Simulation summary

When an Y$_{3}$ScO$_{6}$(21$\bar{3}$4) slab (space group R$\bar{3}$) is calculated with DFT (r2SCAN), the surface energy γ is 1.4 J/m^2.

When Be$_{2}$Si$_{2}$Sb$_{3}$P (space group C2) is calculated with DFT (r2SCAN), the calculated band gap is 0.8 eV.

When Zr$_{3}$Rh$_{3}$Ga (space group Cmcm) is calculated with DFT (r2SCAN), the bulk resistivity at room temperature is 65 uOhm cm.

We ran hybrid DFT (HSE06) on GeNb2O6 (space group C2/c) and found that its calculated smallest direct gap is 2.82 eV and its calculated E$_{g}$ (with SOC) is 2.75 eV.

When an Y$_{2}$Bi$_{2}$O(40$\bar{1}$) slab (space group C2/m) is calculated with r2SCAN+rVV10, the surface energy γ is 0.8 J/m^2.

We ran DFT (r2SCAN) on zircon-type lanthanum vanadate and found that its lattice contribution to the thermal conductivity along a at 600 K (Boltzmann transport, r2SCAN functional) is 3.53 W/(m·K), its component of the lattice thermal conductivity tensor along b at 600 K (DFT-r2SCAN, BTE) is 3.53 W/(m·K), its lattice thermal conductivity along [001] at 600 K obtained by solving the BTE with r2SCAN force constants is 5.01 W/(m·K), its cutoff MFP giving half of the total lattice thermal conductivity at 600 K by the BTE with the r2SCAN meta-GGA is 15.5 nm, its average LTC at 600 K excluding isotope scattering, from r2SCAN Boltzmann transport calculations is 4.03 W/(m·K) and its four-phonon scattering fraction for heat-carrying modes at 600 K from the Boltzmann transport equation with r2SCAN is 14.0 %.

We ran r2SCANh on pyrochlore terbium stannate (remark: 4f levels left out) and found that its calculated band gap is 4.5 eV.

When InSb$_{4}$Te$_{7}$ (space group P$\bar{3}$m1) is calculated with optB86b-vdW, the volume is 32 Å^3/atom.

We ran r2SCAN+rVV10 on CuMg2InS4 (space group I-42m) and found that its lattice thermal conductivity along the most conductive direction at room temperature (BTE, r2SCAN) is 9.33 W/(m·K).

When the (010) surface of GaS2 (space group P-1) is calculated with r2SCAN+D4, the surface energy γ is 0.1 J/m^2.

When a V$_{2}$AlN(10$\bar{1}$0) slab (space group P6$_{3}$/mmc) is calculated with DFT-PBEsol, the surface energy γ is 2.0 J/m^2.

When Mg$_{3}$Sn (space group P6$_{3}$/mmc) is calculated with r2SCAN, harmonic, the 1D u$_{rms}$(Sn) at 298 K (r2SCAN) is 0.1164 Å.

We ran the Boltzmann equation for a metal (on r2SCAN's electron-phonon coupling, with PBEsol's spin-orbit correction) on Mg16Al12Sn (space group I-43m) and found that its electron λ$_{mfp}$ (300 K, r2SCAN, any SOC correction applied) is 7.1 nm, its phonon-limited electrical resistivity at room temperature is 30.51 uOhm cm, its ρ(300 K) for 8 nm × 8 nm wire (r2SCAN, SOC-corrected where applicable) is 54.4 uOhm cm, its Drude relaxation time at room temperature (r2SCAN, with any spin-orbit correction) is 8.7 fs, its maximum-to-minimum directional resistivity ratio from r2SCAN with any spin-orbit coupling correction is 1.00 and its r2SCAN electron-phonon resistivity at room temperature in the lowest-resistivity direction, including any SOC correction is 30.51 uOhm cm.

When double perovskite NaLa$_{2}$TaO$_{6}$ is calculated with r2SCAN, quasi-harmonic to first order, the thermal expansion coefficient along the c axis at room temperature calculated with r2SCAN is 16.8 ppm/°C.

We ran r2SCAN, harmonic on KGa$_{3}$ (space group I$\bar{4}$m2) (element: K) and found that its lowest zone-center optical phonon frequency from r2SCAN (imaginary modes shown as negative) is 64 cm^-1, its highest optical phonon frequency at the Gamma point calculated with r2SCAN without LO/TO splitting is 284 cm^-1, its lowest wavenumber of the cell-doubling phonons calculated with r2SCAN (negative if imaginary) is 41 cm^-1, its largest-magnitude imaginary frequency in the r2SCAN phonon spectrum (shown as negative, 0 if none) is 0 cm^-1, its maximum phonon frequency (r2SCAN) is 286 cm^-1 and its centre of gravity of the r²SCAN vibrational density of states is 130 cm^-1.

We ran DFT (r2SCAN) on Pt$_{2}$AuZn$_{4}$ (space group R$\bar{3}$m) and found that its RMS Fermi velocity v$_{F}$,rms is 8.90 10⁵ m/s, its Drude plasma frequency for E ∥ a is 6.88 eV, its ħω_p,b is 6.88 eV and its plasma frequency along the c axis is 5.79 eV.

When MgTaRu$_{2}$ (space group Fm$\bar{3}$m) is calculated with DFT (r2SCAN), the B$_{0}$ is 213 GPa.

When Bi$_{24}$V$_{2}$O$_{41}$ (space group P222) is calculated with hybrid DFT (HSE06), the calculated band gap is 2.8 eV.

When PrNdTe (space group I4/mmm) is calculated with r2SCAN+rVV10 (remark: 4f moments left out), the total magnetic moment per atom is 0.0 μ_B/atom.

We ran r2SCAN+rVV10 on PtTeI$_{2}$ (space group P2$_{1}$/m) and found that its crystal density is 7.85 g cm⁻³, its ΔE vs. competing phases is 21 meV/atom and its E$_{coh}$ is 3.14 eV per atom.

When ZrCo3Si2 (space group C2/m) is calculated with r2SCAN+rVV10, the total magnetic moment per atom is 0.0 μ_B/atom.

We ran Boltzmann equation in r2SCAN+rVV10 on SiSeS (space group P2$_{1}$/c) and found that its wave-like tunneling fraction of the lattice thermal conductivity at room temperature from the Boltzmann transport equation with r2SCAN is 2.19 %, its anisotropy factor κ$_{lat}$(max)/κ$_{lat}$(min) at room temperature from the BTE with the r2SCAN meta-GGA is 6.95, its lowest principal lattice thermal conductivity at room temperature from the phonon Boltzmann equation with r2SCAN force constants is 0.87 W/(m·K), its mean ratio of phonon line width to phonon frequency at room temperature (DFT-BTE, r2SCAN) is 0.95 % and its isotropically averaged lattice contribution to the thermal conductivity at room temperature (vdW-corrected r2SCAN) is 3.29 W/(m·K).

When LaPd4Sn12 (space group Im-3) is calculated with DFT-PBEsol, the crystal density is 8.02 g cm⁻³, the ΔE vs. competing phases is 45 meV/atom and the total DOS at the Fermi energy is 0.47 per eV per atom.

We ran r2SCANh on MgFe$_{3}$Cr$_{8}$O$_{16}$ (space group P$\bar{4}$m2) and found that its volume is 10 Å^3/atom.